- GaP, at 4 GPa: DFT-PBE effective mass of electrons 0.31 m_e; vs expt.: GaP (zincblende, F-43m) at ambient pressure: electron mass 0.35 m_e
- Y2ScInN4 (space group P4mm, tetragonal): DFT (r2SCAN) effective mass of electrons 0.29 m_e
- wolframite InTaO4, on the lattice of YTaO4: DFT (LDA) effective mass of electrons 1.08 m_e
- ScGaN2 (space group R-3m), at 16 GPa: DFT (LDA) effective mass of electrons 0.47 m_e
- cubic RbZnF3: DFT-PBE effective mass of electrons 0.43 m_e
- ZrSiC2 (space group R3m, rhombohedral), +2.25% uniaxial strain along [0001]: DFT-PBEsol effective mass of electrons 0.49 m_e
- rhombohedral NaN3, +3% uniaxial strain along [11-20]: PBEsol+D3(BJ) (remark: doubtful: the cells may differ in a second way, such as a distortion that only some of them made, so their differences needn't come from the stated change) effective mass of electrons 1.06 m_e
- MgZnO2 (space group P-4m2), -1.6% biaxial strain in the (100) plane: PW91 effective mass of electrons 0.26 m_e
- c-BN, +1.2% uniaxial strain along [110]: TPSS effective mass of electrons 0.38 m_e
- zinc-blende CdTe (space group F-43m): DFT (LDA) effective mass of electrons 0.05 m_e; vs expt.: electron mass 0.11 m_e (density-of-states)
- ZnSiN2 (space group R3m): GLLB-SC effective mass of electrons 0.26 m_e
- cubic Rb2S: DFT (LDA) effective mass of electrons 0.32 m_e